Computed values

Within r2SCAN molecular dynamics, the recoil ejection of CuBr from the surface of initially bare Cu(111), then modified (added Br: 4.6 per nm²) (kick along the outward normal to the group CuBr as a whole with ligands that it shared with its neighbours, which has 9 Cu-Cu and 2 Br-Cu bonds to the surface and whose Cu lies 2.02 Å below the highest atom, 0.66 nm² cell at 0 K, one trajectory after a recoil of 5.127 eV) is found to have a restoring force on CuBr at 22.05 fs of 1.65 eV/Å, a restoring force on CuBr at 43.8 fs of 1.65 eV/Å, a restoring force on CuBr at 66.62 fs of 1.68 eV/Å, a restoring force on CuBr at 93.24 fs of 1.57 eV/Å, a restoring force on CuBr at 128.9 fs of 1.39 eV/Å and a restoring force on CuBr at 168.9 fs of 1.09 eV/Å.